{"formula": "Ba2Zn2OSe2F2", "sg": "I4/mmm", "xc": "DFT (LDA)", "C33 [GPa]": 89.81, "C44 [GPa]": 41.68, "Poisson's ratio νH in the Hill approximation": 0.305, "polycrystalline longitudinal sound velocity [km s⁻¹]": 4.537, "polycrystalline transverse sound velocity [km s⁻¹]": 2.403, "ΘD (elastic) [K]": 305.0}
{"formula": "Cu2InAlSe4", "sg": "I-4", "case": "ε_biax = -0.75% in the (001) plane", "xc": "SevenNet-l3i5+D3(BJ) (machine-learned potential)", "lowest zone-centre optic mode frequency (negative when imaginary) [1/cm]": 49.72}
{"formula": "KCl3", "sg": "R-3m", "xc": "DFT-PBEsol", "volume per atom [Å³/atom]": 38.4}
{"formula": "MoAl7", "sg": "P2/m", "xc": "DFT-r2SCAN", "electronic MFP λe (T = 300 K) [nm]": 5.743}
{"formula": "Ba2Se2S", "sg": "P-1", "xc": "rVV10", "remark": "doubtful: it includes the strain energy of another functional's geometry", "formation energy from the elements [eV per atom]": -1.64}
{"formula": "Rb2InBiI6", "sg": "R-3", "xc": "DFT-r2SCAN", "remark": "doubtful", "average ε∞": 5.663, "n_avg (long-wavelength limit, mean over directions)": 2.380}
{"formula": "W2TaSi6", "sg": "Fmmm", "xc": "r2SCAN+SOC", "computed band gap [eV]": 0.00}
{"formula": "V2Se", "sg": "P4/nmm", "case": "on the lattice of Ta2Se", "xc": "DFT (LDA)", "computed band gap [eV]": 0.00}
{"formula": "HfNbAsP", "sg": "P-6m2", "xc": "DFT-r2SCAN", "DOS within ~0.2 eV of EF [states/eV per atom]": 0.415}
{"formula": "RuCu", "sg": "Amm2", "xc": "DFT-PBEsol", "volume per atom [Å³/atom]": 12.5}
{"formula": "Pt6Ge2S", "sg": "P-62m", "xc": "DFT-PBEsol", "remark": "without LO-TO splitting", "highest phonon wavenumber at q = 0 (without LO–TO splitting) [1/cm]": 255}
{"formula": "CaMg3AsSe2Cl", "sg": "Immm", "xc": "DFT-r2SCAN", "directional harmonic mean hole mass ⟨1/mh*⟩⁻¹ [m0]": 0.597, "max. Γ phonon freq. (computed cell) [1/cm]": 291.5, "alloy formation enthalpy from the I4/mmm parent compounds Ca4AsSe2Cl and Mg4AsSe2Cl [meV atom⁻¹]": 24.79}
{"formula": "AgHg2BSe4", "sg": "I-4", "case": "biaxially strained by +1.6% in the (001) plane, cell otherwise fixed", "xc": "LC-ωPBE", "computed smallest valence-to-conduction band gap at the same k-point [eV]": 4.907}
{"formula": "NbVMn2", "sg": "Fm-3m", "xc": "mBEEF", "volume per atom [Å³/atom]": 12.9}
{"formula": "CsBaBr3", "sg": "Pnma", "xc": "DFT-r2SCAN", "remark": "without LO-TO splitting", "highest phonon wavenumber at q = 0 (without LO–TO splitting) [1/cm]": 146}
{"formula": "Mg4Te3S", "sg": "P-43m", "xc": "vdW-DF3-opt2", "electron effective mass [m0]": 0.21}